First-principles data

HSE06 ΔSCF on r2SCAN+rVV10 geometries run on hydroxylated monoclinic ZrO2(-111) surface (4.5 bridging OH/nm²), C atom (in C6H4N3; bonded to H and 2 C; one of 4 alike) of reacted benzotriazole (split into C6H4N3 (on Zr) and H (on O)), surface coverage 0.75 nm⁻² (remark: its lab check passed, but had no case like this; other products may be lower) finished: carbon 1s ionisation energy referred to the adsorbate-free surface's vacuum level after calibration against a single measured line = 289.71 eV
r2SCAN ΔSCF on r2SCAN+rVV10 geometries run on (101) surface of α-cristobalite SiO2 with a single-silanol density of 4.9 nm⁻², C atom (in C3H7O2Si; bonded to 3 H and Si; one of 2 alike) of the adsorbed product of the step O-SiMe2(NMe2)* + HCOOH → O-SiMe2(O2CH)* + HNMe2 (earlier: SiMe2(NMe2)2 binds at O-H and loses NMe2 as HNMe2), surface coverage 0.61 nm⁻² (remark: its lab check passed, but had no case like this; the product may have lower forms) finished: carbon 1s ionisation energy referred to the adsorbate-free surface's vacuum level after calibration against a single measured line = 290.08 eV
r2SCAN ΔSCF on r2SCAN+rVV10 geometries run on amorphous HfO2 bearing 6.7 OH groups per square nanometer, C atom (bonded to H and 2 C; one of 5 alike) of intact adsorbed benzaldehyde, surface coverage 0.84 nm⁻² (remark: its lab check passed, but had no case like this; one small patch, and a learned potential made the glass; less sure, as electrons probably drifted into a level that the hole pulls down) finished: carbon 1s ionisation energy referred to the adsorbate-free surface's vacuum level after calibration against a single measured line = 290.00 eV
RPBE ΔSCF on r2SCAN+rVV10 geometries run on adsorbate-free Ir(111), C atom (bonded to O, and to Ir of the surface) of intact adsorbed CO, surface coverage 0.98 nm⁻² finished: carbon 1s electron binding energy below the Fermi level after calibration against a single experimental peak = 285.94 eV